Simulation summary

CsTe (cesium telluride) (space group Pbam) was studied in DFT-PBEsol, where its formation energy per atom equals -0.88 eV/atom.

CdHgS2 (cadmium mercury sulfide) (space group P3m1) was studied in DFT-PBEsol, where its formation energy per atom equals -0.42 eV/atom.